the reaction CH3N(CH)CH2* → CH3NCH* + CH2* on Al/Ir-terminated IrAl(110) was studied in rev-vdW-DF2 (remark: this method missed its lab check), where its activation barrier from the adsorbed reactant equals 1.13 eV. Within r²SCAN+rVV10//rev-vdW-DF2, H loss from AlH(N(CH$_{3}$)$_{3}$)* to form Al(N(CH$_{3}$)$_{3}$)* + H* on CoAl(110) (Al/Co-terminated) (remark: the same calculation in rev-vdW-DF2 missed its lab check; the slab's lower magnetic state isn't used) is found to have an activation barrier from the adsorbed reactant of 0.05 eV. Within rev-vdW-DF2, CH$_{3}$C(CH$_{2}$)CH$_{3}$ transfer from adsorbed Ti(CH$_{3}$C(CH$_{2}$)CH$_{3}$)Br$_{3}$ to the Al-terminated Al$_{3}$Ti(110) surface to leave adsorbed TiBr$_{3}$ (remark: this method missed its lab check) is found to have an activation barrier from the adsorbed reactant of 0.48 eV. Within r²SCAN+rVV10//rev-vdW-DF2, the dissociation step *Al(C2H5)Cl2 → *AlCl2 + *C2H5 on the (110) facet of NiAl terminated by both Al and Ni (remark: the same calculation in rev-vdW-DF2 missed its lab check) is found to have an activation barrier from the adsorbed reactant of 0.70 eV and an energy of the transition state relative to the gas-phase reactant of -1.08 eV. the dissociation of adsorbed Mo(NH$_{2}$)(OH) into adsorbed Mo(NH)(OH) and H on Mo/N-terminated β-Mo$_{2}$N(001) was studied in RPBE//rev-vdW-DF2 (remark: the program warned about an electronic state), where its activation barrier from the adsorbed reactant equals 1.22 eV. Within r²SCAN+rVV10//rev-vdW-DF2, H transfer from adsorbed CH$_{3}$N to the Mo/Si-terminated tetragonal MoSi$_{2}$(110) surface to give CH$_{2}$N* and H* (remark: the same calculation in rev-vdW-DF2 missed its lab check) is found to have an activation barrier from the adsorbed reactant of 0.84 eV. the elementary step CHNH* + * → CH* + NH* on Si-terminated Mo$_{5}$Si$_{3}$(110) was studied in RPBE//rev-vdW-DF2, where its activation barrier from the adsorbed reactant equals 1.07 eV. Within RPBE//rev-vdW-DF2, the reaction SiF3* → SiF2* + F* on Si-terminated MnP-type RhSi(011) (axes b < a < c) is found to have an activation barrier from the adsorbed reactant of 0.18 eV. Within r²SCAN+rVV10//rev-vdW-DF2, SiH$_{2}$N(C(CH$_{3}$)(NCH(CH$_{3}$)$_{2}$))(CH(CH$_{3}$)$_{2}$)* → iPr-amd* + SiH$_{2}$* on Co(0001) (iPr-amd: N,N'-diisopropylacetamidinate) (remark: the same calculation in rev-vdW-DF2 missed its lab check; its magnetic state may differ from rev-vdW-DF2's; the barrier may be far too high, as the path may not begin at the reactant's lowest pose; further bonds break past the saddle) is found to have an activation barrier from the adsorbed reactant of 1.07 eV. the reaction CH3N* → CH2N* + H* on Cu(111) was studied in r²SCAN+rVV10//rev-vdW-DF2 (remark: the same calculation in rev-vdW-DF2 missed its lab check), where its activation barrier from the adsorbed reactant equals 1.00 eV. Within rev-vdW-DF2, the reaction SiHCl2* → SiCl2* + H* on Si-terminated ZrSi2(021) (axes c < a < b) (remark: this method missed its lab check; the barrier may be too low, as DFT didn't follow the whole path) is found to have an activation barrier from the adsorbed reactant of 0.43 eV. Within r²SCAN+rVV10//rev-vdW-DF2, the reaction MoH2* → MoH* + H* on Mo(111) (remark: the same calculation in rev-vdW-DF2 missed its lab check) is found to have an activation barrier from the adsorbed reactant of 0.35 eV.